DFT results

| formula | space group | theory | electron mass (in the ab plane) [m_e] | electron mass (along c) [m_e] |
|---|---|---|---|---|
| Na₃PtPu₃S₈ | R3̄m | r²SCAN | 0.57 | 1.0 |